First-principles data

With DFT-r2SCAN, we obtain for triclinic CdZnAs2O7 (space group No. 1) an average distance from Cd to its 5 nearest neighbors of 2.295 Å.
With DFT-PBEsol, we obtain for triclinic CoCdMgAs2O8 (space group No. 1) an average distance from Cd to its 5 nearest neighbors of 2.257 Å.